r²SCAN, of the electrons alone, at long wavelengths run on ordered K0.5Na0.5OCN [R3m] finished: refraction index = 1.447, optical birefringence = 0.237
an independent-particle absorption spectrum (r²SCAN+rVV10, shifted to HSE06's gap) run on VCu2LiS4 [P-42m] finished: high-frequency dielectric constant ε∞ in the independent-particle approximation = 5.98, long-wavelength birefringence in the independent-particle approximation = 0.300, independent-particle refractive index in the long-wavelength limit = 2.44, polarization anisotropy of the absorption onset = 0.07 eV, computed absorption onset relative to the band gap = 0.70 eV
r2SCAN meta-GGA run on Al2Pd5Y [I4/mmm] finished: atomic volume = 15.7 A^3/atom
r2SCAN meta-GGA run on Ti2Mg5Si2C [P-3m1] finished: theoretical density = 2.71 g/cm3, energy relative to competing phases = 155 meV per atom, cohesive energy (E_coh) = 3.75 eV per atom, DOS(EF) = 0.36 per eV per atom
r²SCAN+rVV10 run on LiPO3 [Ama2] finished: net magnetic moment μ = 0.00 μB per atom
a learned potential, at 300 K with vibrations, on a structure that the potential relaxed and DFT didn't run on BiRhLi2 [F-43m] finished: MLIP atomic volume at 300 K with phonon contributions = 16.25 A^3/atom
r2SCAN meta-GGA run on Sc3PbC [Pm-3m] finished: theoretical density = 6.26 g/cm3, energy relative to competing phases = -50 meV per atom, cohesive energy (E_coh) = 5.32 eV per atom, DOS(EF) = 0.51 per eV per atom
DFT (PBEsol) run on GaRhMg2 [Fm-3m] finished: ΔEf = -0.28 eV per atom
r2SCAN meta-GGA run on IrK2H6 [Fm-3m] finished: atomic volume = 15.2 A^3/atom
HSE06 hybrid DFT run on BaCO3 [R3m] finished: computed smallest direct band-gap energy Eg,dir = 6.77 eV
linear response in PBEsol run on Hf2Si [I4/mcm] finished: electron-phonon coupling constant λ = 0.24
r2SCAN meta-GGA run on LiYAl2 [F-43m] finished: theoretical density = 3.32 g/cm3, cohesive energy (E_coh) = 3.43 eV per atom, DOS(EF) = 0.328 per eV per atom
r2SCAN meta-GGA run on Sc2CS [P63/mmc] finished: theoretical density = 3.62 g/cm3, DOS(EF) = 0.014 per eV per atom
r2SCAN meta-GGA run on ordered K0.5Na0.5H [R-3m] finished: theoretical density = 1.49 g/cm3, energy relative to competing phases = 37 meV per atom, cohesive energy (E_coh) = 1.91 eV per atom
r2SCAN meta-GGA run on Sc2Ge2O7 [C2/c] finished: theoretical density = 5.07 g/cm3, energy relative to competing phases = 30 meV per atom, cohesive energy (E_coh) = 5.99 eV per atom
r2SCAN meta-GGA run on ThCd3 [P63/mmc] finished: Drude plasma frequency calculated with r2SCAN = 3.57 eV, r2SCAN resistivity of a square wire of width 8 nm at 300 K = 62.5 μΩ-cm, Ziman resistivity ρe-ph at T = 77 K (r²SCAN) = 9.41 μΩ-cm, phonon-limited (1/ρ)(dρ/dT) at T = 300 K from r2SCAN = 0.34 % per K, electron mean free time in the Drude model at 300 K = 9.4 fs, ρ_max/ρ_min over crystal directions in r2SCAN = 1.1